Crystal	System	Functional	Remark	log10 θ_mol,eq (fractional, non-reactive) at 250 °C
amorphous Al2O3 with 7.2 OH per nm²	tetrakis(dimethylamido)hafnium adsorbed on a full inhibitor layer of acetic acid (bound by AcOH + OH* → C2H3O2* + H2O; 5.4 per nm²), 1.11 nm² cell, gas at 10 Pa	transition-state theory on r2SCAN+rVV10	not checked against measurements; one patch of a glass that a learned potential made; the reference layer relaxed to a lower form; the slab has a lower form; with estimated vibrations	-9.6